{"formula": "gas-phase ligand-exchange reaction SiH2Cl2 + Al(CH3)3 → SiHCl2CH3 + AlH(CH3)2", "xc": "ωB97X-D3(BJ)", "Si-H distance (reacting bond in the first reactant) [Å]": 1.47, "Si-H Mayer bond order (reacting bond in the first reactant)": 0.94, "Hirshfeld charge on the Si in the first reactant [e]": 0.35, "Al-C distance (reacting bond in the second reactant) [Å]": 1.96, "Al-C Mayer bond order (reacting bond in the second reactant)": 1.05, "Hirshfeld charge on the Al in the second reactant [e]": 0.59}
{"formula": "reaction RuOF4(g) + e⁻ → RuOF3⁺(g) + F(g) + 2e⁻", "xc": "r2SCAN-D4//ωB97X-D3(BJ)", "remark": "not checked against measurements", "thermochemical threshold energy at 0 K [eV]": 13.76}
{"formula": "Ir", "sg": "Fm-3m", "case": "S on Ir's site at the top of the slip by 1/6[11-2] on (111)", "xc": "RPBE on r2SCAN geometries", "remark": "not checked against measurements; a lower structure may be missing", "segregation energy (on the site nearest the fault plane, negative if bound) [eV]": -0.528}
{"formula": "the gas-phase reaction Ge(SiH3)4 → Ge(SiH3)3 + SiH3", "xc": "r2SCAN-D4//PBE0-D3(BJ)", "bond dissociation enthalpy at 298 K [kJ/mol]": 271.3}
{"formula": "gas-phase reaction NbBr4 → NbBr3 + Br", "xc": "a collision-limit estimate on ωB97M(2)//PBE0-D3(BJ) with Lindemann falloff", "remark": "not checked against measurements", "log10 of an upper bound on the rate constant in s⁻¹ (300 °C, in 100 Pa of N2)": -14.6}
{"formula": "InGaZnO4 (amorphous, low density, 5.24 g/cm³)", "case": "In atom (bonded to 6 O at 2.05 to 2.61 Å), undefected host, quenched structure no. 8", "xc": "r2SCAN with semicore states", "remark": "such values missed their lab check, which had only other elements; a learned potential made the glass", "quadrupole coupling C_Q of ¹¹⁵In [MHz]": -215}
{"formula": "the reaction SiClN(C(CH3)(NCH3))(CH3)* → SiN(C(CH3)(NCH3))(CH3)* + Cl* on Ni-terminated δ-Ni2Si(100) (axes b < a < c)", "xc": "rev-vdW-DF2", "remark": "this method missed its lab check; the surface itself rearranges", "activation barrier from the adsorbed reactant [eV]": 0.23}
{"formula": "MgO", "sg": "Fm-3m", "case": "Cd on Mg's site, neutral", "xc": "r²SCAN", "distance from Cd to O (the 6 nearest O) [Å]": 2.23, "stretching force constant between Cd and O (the 6 nearest O) [eV/Å²]": 5.7}
{"formula": "HfO2:Ce (6.25 cat%) in the monoclinic P21/c phase", "case": "Hf30Ce2O64 SQS supercell, one configuration, matched to the polar phase's (001) plane at -3% biaxial strain, own lowest-energy orientation", "xc": "r2SCAN+rVV10", "effective coordination number of Ce": 6.5, "mean bond length of Ce [Å]": 2.216, "effective coordination number of Hf": 6.6, "mean bond length of Hf [Å]": 2.101, "effective coordination number of O": 3.4, "mean bond length of O [Å]": 2.106}
{"formula": "p(2×2) asymmetric-dimer phase of bare Si(100)", "case": "band of the wag of CH2 bonded to C and N (mixed with the umbrella of CH3 bonded to C; 3 modes per cell) at the reacting site after the step Hf(NEtMe)4 → Hf(NEtMe)3* + NEtMe*, in-plane cell area of 1.2 nm²", "xc": "r2SCAN+rVV10", "remark": "the product may have lower forms", "harmonic wavenumber of the band's lowest mode [cm-1]": 1367, "harmonic wavenumber of the band's highest mode [cm-1]": 1381}
{"formula": "reaction TaCl2Br3(g) + e⁻ → TaClBr3⁺(g) + Cl(g) + 2e⁻", "xc": "r2SCAN-D4//ωB97X-D3(BJ)", "remark": "not checked against measurements", "thermochemical threshold energy at 0 K [eV]": 10.52}
{"formula": "vacancy-compensated Sc-doped Pca2₁ Hf0.5Zr0.5O2, Sc on 6.25% of cation sites and vacancies on 1.56% of O sites", "case": "Hf15Zr15Sc2O63 SQS supercell, one configuration, matched to the polar phase's (111) plane at +1% biaxial strain, own lowest-energy orientation", "xc": "r2SCAN+rVV10", "remark": "not checked against measurements", "energy relative to the polar Pca21 film [meV per formula unit]": 0.0}
{"formula": "unimolecular decomposition of TaClBr3(g) to TaBr3(g) and Cl(g)", "xc": "ωB97M-V//ωB97X-D3(BJ)", "remark": "not checked against measurements; a ground state's spin is unsure", "bond dissociation energy at 0 K [eV]": 4.46}
{"formula": "reaction MoBr* → Mo* + Br* on Mo/N-terminated β-Mo2N(001)", "xc": "RPBE//rev-vdW-DF2", "activation barrier from the adsorbed reactant [eV]": 0.64}
{"formula": "amorphous In-Ga-Zn-O (In:Ga:Zn = 3:1:1)", "case": "O atom (bonded to 1 In and 2 Ga at 1.84 to 2.06 Å), undefected host, quenched structure no. 4", "xc": "r²SCAN", "remark": "such values missed their lab check; a learned potential made the glass", "quadrupole coupling C_Q of ¹⁷O [MHz]": 6.07, "field-gradient asymmetry η": 0.44}
{"formula": "BaIrP (barium iridium phosphide)", "sg": "No. 198", "case": "crystal structure from r2SCAN", "xc": "LAK + Boltzmann transport with a constant mean free path", "remark": "not checked against measurements", "transverse orbital magnetoresistance Δρ/ρ (averaged over three axes, with field times mean free path at 100 T nm) [%]": 0.80, "transverse orbital magnetoresistance Δρ/ρ (averaged over three axes, with field times mean free path at 1000 T nm) [%]": 41, "longitudinal orbital magnetoresistance Δρ/ρ (averaged over three axes, with field times mean free path at 100 T nm) [%]": 0.36, "longitudinal orbital magnetoresistance Δρ/ρ (averaged over three axes, with field times mean free path at 1000 T nm) [%]": 12}
{"formula": "a-Si3N4 with F and NH after structural rearrangement", "case": "recoil ejection of NH from the surface, NH launched as a whole along the outward normal, its N having 2 bonds to surface Si and lying 0.68 Å below the outermost atom, 1.16 nm² surface cell, T = 0 K", "xc": "RPBE on r2SCAN geometries", "remark": "not checked against measurements; a learned potential made the glass", "frozen-atom removal energy (to take neutral NH far away with every atom frozen) [eV]": 6.34}
{"formula": "second intermediate in the aqueous cleavage of the Si-Si bond of Si(OSiH3)3-SiH3 (a cluster model of silicon under its native oxide) by HF", "case": "3 further explicit waters, etchant at 1 mol/L, associative path; at this point: with the bond broken and a new group on the center", "xc": "B3LYP-D4/C-PCM", "Si-Si distance (bond to the leaving group) [Å]": 3.757, "Si-F distance (new bond) [Å]": 1.612, "angle between the new bond and the bond to the leaving group [degrees]": 177}
{"formula": "amorphous In-Ga-Zn-O (In:Ga:Zn = 1:3:6)", "case": "Ga atom (bonded to 4 O; 2.83 Å from the defect) at an O vacancy holding one H (charge +1; as H on metal; the missing O was bonded to 1 Ga and 3 Zn; nearest metals Zn at 1.8 Å, Zn at 1.9 Å, Zn at 2.3 Å, Ga at 2.8 Å and Zn at 3.3 Å)", "xc": "r²SCAN", "remark": "not checked against measurements; a learned potential made the glass; without the cell's charged background, about 0.2 eV higher per unit of positive charge; with the core hole its sign may differ", "initial-state Ga 1s binding-energy shift (relative to its element's mean in the defect-free film) [eV]": 0.45, "initial-state Ga 1s binding-energy shift (relative to the same atom without the defect) [eV]": 0.56}
{"formula": "H3PO4 attack on a Hf(OH)2F-OHf(OH)3 cluster representing HfO2 with Hf–O bond rupture in aqueous medium", "case": "3 additional explicit waters, etchant concentration 1 mol/L, via initial coordination of the entering group to the metal", "xc": "PBE0-D3(BJ)/SMD//B3LYP-D4", "remark": "this method missed its lab check; the change with temperature is unreliable; the metal has fewer neighbors than in many solids, so may react far more easily than its film; the metal may hold too few waters; ωB97M-V's barriers on metals are below measured ones; forms with a further bridge, which can be much lower, were left out", "log10 of the Eyring rate per bond in s⁻¹ (80 °C, 1 mol/L of etchant)": 2.6, "log10 of the Eyring rate per bond in s⁻¹ (160 °C, 1 mol/L of etchant)": 4.7}
{"formula": "polar orthorhombic ZrO2 with Ge substituting for 6.25% of the cations", "case": "(111) thin film, in-plane biaxial strain -1%, one Zr30Ge2O64 quasirandom supercell, homogeneous ferroelectric switching along the Pbcm path in which O²⁻ penetrates the cation planes", "xc": "r2SCAN+rVV10", "remark": "this method missed its lab check; real films switch at far lower fields", "intrinsic coercive field from the path's steepest slope (forward) [MV/cm]": 15.9, "intrinsic coercive field from the path's steepest slope (backward) [MV/cm]": 16.3}
{"formula": "the reaction CH3C(C)CC(CH3)CHO* → CH3C(C)CC(CH3)CO* + H* on Ru(10-11)", "xc": "harmonic transition-state theory on r2SCAN+rVV10//rev-vdW-DF2", "remark": "the same calculation in rev-vdW-DF2 missed its lab check on barriers", "log10 of the forward rate constant in s⁻¹ (200 °C)": 12.6, "log10 of the forward rate constant in s⁻¹ (300 °C)": 12.7, "log10 of the forward rate constant in s⁻¹ (400 °C)": 12.8, "log10 of the backward rate constant in s⁻¹ (300 °C, per site at unit coverages)": 6.9}
{"formula": "the reaction HCOOH* → HCOO* + H* on Rh(111) precovered with 4.0 CH3C per nm²", "case": "1.01 nm² cell", "xc": "RPBE//rev-vdW-DF2", "activation barrier from the adsorbed reactant [eV]": 0.31, "reverse activation barrier from the separately adsorbed products [eV]": 0.67, "energy of the transition state less that on the clean surface, both relative to the gas [eV]": -0.01}
{"formula": "amorphous In-Ga-Zn-O (In:Ga:Zn = 4:2:3)", "case": "In atom (bonded to 5 O; 3.65 Å from the defect) at an O vacancy (charge 0; the missing O was bonded to 2 In, 1 Ga and 1 Zn; nearest metals In at 1.7 Å, Zn at 1.9 Å, In at 2.5 Å, Ga at 2.6 Å and Zn at 3.5 Å)", "xc": "r²SCAN", "remark": "not checked against measurements; a learned potential made the glass; it may ionize in a larger cell; with the core hole its sign may differ", "initial-state In 1s binding-energy shift (relative to its element's mean in the defect-free film) [eV]": -0.02, "initial-state In 1s binding-energy shift (relative to the same atom without the defect) [eV]": -0.04}
{"formula": "amorphous gallium zinc oxide with an atomic Ga:Zn ratio of 5:1", "case": "60 Ga atoms, undefected host, quenched structure no. 2", "xc": "r²SCAN", "remark": "such values missed their lab check; a learned potential made the glass", "mean size of the quadrupole coupling C_Q of ⁷¹Ga (over all) [MHz]": 16.8, "mean size of the quadrupole coupling C_Q of ⁷¹Ga (over the 39 bonded to 4 O) [MHz]": 17.7, "mean size of the quadrupole coupling C_Q of ⁷¹Ga (over the 21 bonded to 5 O) [MHz]": 15.3}
{"formula": "missing O atom near the interface of amorphous Al2O3 with amorphous In3GaZn2O8", "case": "at a depth of 5.2 Å in amorphous Al2O3 from interface 1, 4-fold coordinated by Al", "xc": "HSE06", "remark": "one site in one model; one charge is only metastable; a nearby site is lower; a lower state of another sort isn't counted; a lower structure may be missing; this method missed its lab check; includes rebonding", "mass-weighted displacement ΔQ between the charge states (+2/0) [amu^½ Å]": 14.7}
{"formula": "first transition state in the aqueous cleavage of the Si-Si bond of Si(OH)-Si at a corner of a ten-atom cage cut from silicon and capped with H, as on a (111) face (a cluster model of silicon) by HF2⁻", "case": "3 further explicit waters, etchant at 1 mol/L, associative path; at this point: Si-F forms", "xc": "ωB97M-V/SMD//B3LYP-D4", "Si-Si Wiberg bond order (bond to the leaving group)": 0.94, "intrinsic atomic orbital charge on the central Si [e]": 0.67, "intrinsic atomic orbital charge on the leaving Si [e]": 0.20, "Si-F Wiberg bond order (forming bond)": 0.19}
{"formula": "a-SiO2 with 4.1 Si-CH3 groups/nm²", "case": "etch step (*O)2Si(CH3)2 + HF(g) + HF(g) → (*O)SiF(CH3)2 + *OH + HF(g) (HF breaking the Si-O back bond, with a second HF as the proton's relay), Si site, starting coordination 2 O (1.64, 1.65 Å) + 2 C (1.84, 1.85 Å), rupture of the 1.65 Å bond, lateral cell area 1.45 nm²", "xc": "HSE06-D3(BJ)//r2SCAN+rVV10 with a ωB97M-V cluster correction", "remark": "not checked against measurements; may include the release of crowding strain; one patch of a glass that a learned potential made; one site of one small amorphous model", "reaction energy (from the separated reactants to the separated products) [eV]": -0.64, "reaction energy (from the separated reactants to the adsorbed products, before desorption) [eV]": -0.82}
{"formula": "aqueous-phase [PdCl3(H2O)]−", "case": "S = 0 state in square-planar geometry", "xc": "B3LYP-D4/C-PCM with no outer waters", "shortest bond length from Pd to Cl [Å]": 2.299, "longest bond length from Pd to Cl [Å]": 2.344, "bond length from Pd to water [Å]": 2.124}
{"formula": "a shorted capacitor of tetragonal (P42/nmc) Hf0.5Zr0.5O2 (100) between W(110) electrodes", "case": "8 cation planes thick, ordered alloy, clamped to the polar phase's lattice, pseudocubic indices, fourfold axis in the plane along the polar phase's long axis, bcc W strained to fit the film, abrupt single-domain model", "xc": "TASK on r2SCAN+rVV10 geometries", "remark": "not checked against measurements", "out-of-plane electric field in the film (magnitude) [MV/cm]": 0.2}
{"formula": "vacancy of Te beside a vacancy of Te across the layer in free-standing monolayer 2H-WTe2", "xc": "dielectric-dependent range-separated hybrid r2SCAN", "remark": "such values missed their lab check", "transition level above valence band (0/-1) [eV]": 1.53, "transition level below conduction band (0/-1) [eV]": 0.37, "transition level relative to the vacuum level (0/-1) [eV]": -3.67}
{"formula": "an isolated pair of neutral O and Mo atoms", "case": "lowest electronic state found, relative to the separate atoms", "xc": "scalar-relativistic CCSD(T)", "remark": "not checked against measurements", "interaction energy (0.3 Å apart) [eV]": 2660.7, "interaction energy (0.35 Å apart) [eV]": 1805.3, "interaction energy (0.4 Å apart) [eV]": 1270.7, "interaction energy (0.45 Å apart) [eV]": 923.5, "interaction energy (0.5 Å apart) [eV]": 686.5, "interaction energy (0.6 Å apart) [eV]": 386.4}